r²SCAN+U+rVV10 run on Cl8Mn2SbTl (C2/m, No. 12) finished: mean Bader basin volume (Tl) = 30.5 Å³, mean Bader basin volume (Mn) = 14.2 Å³, mean Bader basin volume (Sb) = 19.4 Å³, mean Bader basin volume (Cl) = 31.9 Å³
r2SCAN meta-GGA run on La4MgNi (F-43m) finished: mean Bader basin volume (La) = 31.4 Å³, mean Bader basin volume (Mg) = 29.1 Å³, mean Bader basin volume (Ni) = 26.1 Å³